Calculated properties

Formula; Symmetry; Case; Theory; Eg (r2SCAN starting point of G0W0) [eV]
FeF3 (ferric fluoride); No. 182; start: r²SCAN; DFT (r2SCAN); 2.84
VGa3Sb4; P-43m; start: r²SCAN; DFT (r2SCAN); 0.78